Calculated properties

- amorphous indium gallium zinc oxide with an atomic ratio of In:Ga:Zn = 4:1:1, Ga atom (bonded to 4 O and 1 H; to 6 O without the defect; 1.74 Å from the defect) at an O vacancy with one H 3.6 Å away (charge -1; as H on metal; the missing O was bonded to 2 In, 1 Ga and 1 Zn; the metals nearest to the vacant site are Zn at 1.8 Å, In at 1.8 Å, Zn at 2.5 Å, In at 2.7 Å and In at 3.5 Å): LAK on r2SCAN geometries (remark: such values missed their lab check; a learned potential made the glass; it may ionize in a larger cell; metals trap two of the electrons, and in HSE06 such forms are almost never as stable as charge +1) C_Q (e²qQ/h) of ⁷¹Ga -18.2 MHz